Formula; Space group; System; Method; Remark; Result; experiment
LaZn2Al2; I4/mmm; (103) face; r²SCAN; -; surface energy per unit area 1.4 J/m^2; -
TlSbO3; R-3; -; rev-vdW-DF2; -; computed band gap 2.4 eV; -
Rb3(SeO4)2; C2/m; -; r²SCAN; -; formation energy -1.3 eV/atom; -
Ti4Ta5C8F2; P3m1; -; r2SCAN+rVV10; -; mean atomic volume 11 Å^3/atom; -
K2Nb2F11; I4/mmm; -; r²SCAN; -; computed band gap 0.0 eV; -
La2EuS4; I-42d; -; r²SCAN; -; formation energy -2.5 eV/atom; -
AgPbAuS2; C2/c; -; r2SCAN+rVV10; -; magnetic moment per atom 0.0 μB/atom; -
NiMnS2; P-3m1; -; r²SCAN; -; magnetic moment per atom 1.8 μB/atom; -
RhSbTe; P213; -; r²SCAN; -; "mass per unit volume 8.73 g/cc; signed distance to the hull of all other phases (positive above) -68 meV atom⁻¹; E_coh 3.97 eV/atom"; RhSbTe (pyrite type): density 8.96 g/cm³ (298 K, X-ray density)
ordered Ba0.5Sr0.5HfO3; Imm2; -; HSE06; -; "computed minimum vertical gap between the valence and conduction bands 5.56 eV; mass per unit volume 7.96 g/cc"; -
SrGaSiH; P3m1; -; HSE06; -; computed band gap 1.0 eV; -
La2Ti2Sb2O3; I4/mmm; -; r²SCAN; the magnetic order is undecided; magnetic moment per atom 0.1 μB/atom; -
Be2GaPTe2; P3m1; -; r²SCAN; -; mean atomic volume 22 Å^3/atom; -
KCr5Te8; C2/m; -; r²SCAN; -; "mass per unit volume 5.67 g/cc; signed distance to the hull of all other phases (positive above) -4 meV atom⁻¹; E_coh 3.17 eV/atom; electronic DOS g(EF) 0.21 per eV per atom"; -
ScZrAs4; Pmn21; -; r²SCAN; -; mean atomic volume 19 Å^3/atom; -
Mn11Fe8CoB19; P1; -; r²SCAN; -; mean atomic volume 8 Å^3/atom; -
CuScO3; R-3; -; r²SCAN; -; "mass per unit volume 4.91 g/cc; signed distance to the hull of all other phases (positive above) 128 meV atom⁻¹; E_coh 5.40 eV/atom"; -
half-Heusler ScNiBi; -; -; PBE; -; formation energy -0.6 eV/atom; -
IrTeBr; P63mc; -; evGW0 from PBE; -; minimum direct band gap (evGW0) 2.09 eV; -
ordered BiI1.5Cl1.5; Fdd2; -; LDA; -; mean atomic volume 35 Å^3/atom; -
LuPaO4; I41/amd; -; r²SCAN; -; mean atomic volume 13 Å^3/atom; -
Cs2PoO3; P-3; -; HSE06; -; computed band gap 4.5 eV; -
CsFe2Ni4Se2; P4/mmm; -; PBE; -; formation energy -0.3 eV/atom; -
Li11Fe2N7; P1; -; r²SCAN; -; formation energy -0.5 eV/atom; -